First-principles data

At the PBEsol level, yttrium replacing strontium (YSr) in ordered Sr₀.₅Ca₀.₅Ag [P4/mmm, no. 123] (1 in 8) shows a substitution energy E_sub of -0.01 eV.

According to r2SCAN, a neutral vacant lead site (VPb) (next to 3 Se and 3 Te) in Pb₄SSeTe₂ [R3̄m, no. 166] (32-atom cell) has a mean outward displacement of first-shell atoms from the defect site of 0.035 Å and a max. displacement of host atoms of 0.262 Å.

At the PBEsol level, GaFe₂Mn [Immm, no. 71] shows a unit cell dimension a of 2.947 Å, a cell length b of 3.980 Å, a c-axis lattice parameter of 7.887 Å, a crystal density of 8.483 g/cm³, a mean nearest-neighbour (NN) spacing of 2.427 Å and a shortest interatomic distance of 2.411 Å.

At the PET-OMat-S (machine-learned potential) level, the (001) surface of BaAs₂P [C2/m, no. 12] (9.0 Å film) shows a specific surface energy of 0.40 J/m^2.

According to BEEF-vdW, the (010) surface of ordered ZnS₀.₂₅Se₀.₇₅ [Cm, no. 8] (5.9 Å film) (remark: doubtful: it includes the strain energy of another functional's geometry) has a specific surface energy of 0.41 J/m^2.

According to PBEsol+DMFT, manganese replacing tungsten (MnW) in WAs₂ [C2/m, no. 12] (1 in 12) has a long-time d-shell moment in the paramagnet (maximum over sites) of 2.604 μB and a max. d-shell μ_inst of 3.025 μB.

At the PET-OMAD-S (machine-learned potential) level, Pd10Au2InBi3 [Pmmm] shows a bulk modulus of 142 GPa.

At the HSE06 level, a neutral Mo vacancy in Zr3MoRh2 [P4/mmm] (24-atom cell, from the pure elements) (remark: doubtful: it includes the strain energy of another functional's geometry) shows a formation energy E_f of 1.63 eV.

According to r²SCAN+rVV10, a neutral Y vacancy (next to 3 Se and 3 Te) in Y6Te3Se2 [C2/m] (33-atom cell, from the pure elements) has a formation energy E_f of 1.18 eV.

According to r2SCAN, CsRbHCl [R3m] has a formation energy per atom of -1.23 eV atom⁻¹.

According to PBEsol+D3(BJ), the (110) surface of MgSiO₃ post-perovskite [Cmcm, no. 63] (7.7 Å film) has a computed band gap of 2.85 eV. Measurements on bulk MgSiO3 (enstatite, Pbca) find a band gap of 8.8 eV (300 K, normal-incidence specular reflectance).

At the PBEsol+DMFT level, FeSeO [P2₁/c, no. 14] shows a long-time d-shell moment in the paramagnet (maximum over sites) of 0.054 μB and a max. d-shell μ_inst of 1.428 μB.

According to SevenNet-l3i5 (machine-learned potential), RuCuGa2 [P4/mmm] (remark: doubtful: it relaxed to a cell whose proportions differ from the given one's by over 8%) has a formation energy per atom of -0.16 eV atom⁻¹.

According to HSE06, Pd4PtAg3 [Pm] has a D(E) averaged from about 0.4 eV below to about 0.4 eV above EF of 0.550 states/eV per atom.

According to HSE06, the (110) surface of Cu₂Ag₃ [I4/mmm, no. 139] (5.9 Å film) has a work function Φ of 4.24 eV.

At the r2SCAN level, copper replacing nickel (CuNi) (site 1 of 3) in In₅AgAuNi₅ [Cm, no. 8] (1 in 15) shows a substitution energy E_sub of 0.21 eV.

According to SevenNet-0 (machine-learned potential), IrMn₃Ti₄ [Pmmm, no. 47] has a Voigt–Reuss–Hill shear modulus of 74.88 GPa, an aggregate Young's modulus Y (VRH) of 201.5 GPa, a highest zone-center phonon frequency of the computed cell of 335.7 cm-1, a VRH Poisson's ratio of 0.346, a longitudinal wave speed cL in a polycrystal of 6.178 km s⁻¹ and a speed of sound (shear waves, polycrystal) of 3.000 km s⁻¹.

According to r2SCAN, the (100) surface of MoTaO₄ [Cmmm, no. 65] (10.4 Å film) has a work function Φ of 4.17 eV.

At the PET-OMAD-S (machine-learned potential) level, the (100) surface of CuCs₂BrCl₆ [I4/mmm, no. 139] (7.5 Å film) shows a specific surface energy of 0.09 J/m^2.

At the rev-vdW-DF2+U+SOC level, the (010) surface of VTa₂O₆ [C2/m, no. 12] (3.7 Å film) shows a max. atomic spin moment ms of 2.682 μB and a maximum on-site orbital magnetic moment (absolute value) of 0.055 μB.

According to LDA, a neutral vacant germanium site (VGe) (site 7 of 11) in ordered Sn₀.₀₆₂₅Ge₀.₉₃₇₅ [Amm2, no. 38] (32-atom cell, Sn-rich) (remark: doubtful) has a formation energy E_f of 1.60 eV.

At the PBEsol level, Co₃FeMgO₈ [R3̄m, no. 166] shows a unit cell dimension a of 5.546 Å and a c-axis lattice parameter of 14.51 Å.

At the HSE06 level, the (010) surface of CdBiS2Cl [C2/m] (7.9 Å film) shows a mean nearest-neighbour (NN) spacing of 2.559 Å, a slab thickness d between the centres of the outermost atoms of 6.552 Å and a shortest interatomic distance of 2.526 Å.

At the r2SCAN level, the (010) surface of Sr2CeO4 [Pbam] (10.3 Å film) shows an ionization potential of 4.40 eV.

According to r2SCAN, the (100) surface of Ga₇Cu₂Sr₃ [C2/m, no. 12] (4.6 Å film) has a specific surface energy of 0.73 J/m^2.

At the PBEsol level, MgSr₈Ba₂ [C2/m, no. 12] shows an atomic volume of 49.5 Å³ per atom.

At the HSE06 level, ZnHgCd₄S₆ [P3m1, no. 156] shows a computed largest energy gap near the Fermi level of 1.684 eV and a computed E_LUMO − E_HOMO of 1.684 eV.

At the r2SCAN level, the (001) surface of Ni₂Co₆Fe [Immm, no. 71] (10.5 Å film) shows a specific surface energy of 2.49 J/m^2.

At the r²SCAN+D3(BJ) level, CdRb₃KP₂ [R3m, no. 160] shows a hole conductivity effective mass (directional harmonic mean) of 2.598 m_0.

According to r2SCAN, phosphorus replacing sulfur (PS) (site 1 of 3) in Nb₂PdS₆ [C2/m, no. 12] (1 in 18) (remark: doubtful: it includes the strain energy of another functional's geometry) has a substitution energy E_sub of 1.66 eV.

At the r2SCAN level, In₄Ag₂RhBa [R3̄m, no. 166] shows a computed band gap of 0.00 eV.

According to r2SCAN, Au₂PtCd₃ [P4/mmm, no. 123] has a D(E) averaged from about 0.4 eV below to about 0.4 eV above EF of 0.295 states/eV per atom.